Our DFT code (r²SCAN) gives 10^17 cm⁻³ Nb-doped WS2 from growth at 900 °C and anion share 0.8 (remark: an upper limit) a log10 of the compensating charge density in e/cm³ of 12. Our DFT code (r²SCAN) gives GaSe (Cd doping 10^16.6/cm³, O doping 10^16/cm³, growth temp. 575°C, anion share 1) (remark: an upper limit) a log10 of the compensating charge density in e/cm³ of 12. Our DFT code (r²SCAN) gives Ge, doped with 10^17.9 cm⁻³ Ga, grown at 750 °C (remark: an upper limit) a log10 of the compensating charge density in e/cm³ of 12. VASP (PBEsol with hybrid band edges) predicts that 10^18.8 cm⁻³ Na-doped SnS from growth at 300 °C and anion share 0.7 (remark: an upper limit) has a log10 of the compensating charge density in e/cm³ of 12. Our DFT code (r²SCAN) gives BAs doped to 10^19.4 cm⁻³ with beryllium, grown at 900 °C in 10^−3 bar of hydrogen with the anion chemical potential a fraction 0.5 of the way from the anion-poor to the anion-rich limit, and subsequently annealed at 575 °C (remark: an upper limit) a log10 of the compensating charge density in e/cm³ of 12. VASP (PBEsol with hybrid band edges) gives 10^17.6 cm⁻³ Nb-doped WSe2 from growth at 650 °C and anion share 0.3 (remark: an upper limit) a log10 of the compensating charge density in e/cm³ of 12. Our DFT code (r²SCAN) predicts that 4H-SiC:Al ([Al] = 10^17.8 cm⁻³, growth temperature 1500 °C, anion share 1) (remark: an upper limit) has a log10 of the compensating charge density in e/cm³ of 12.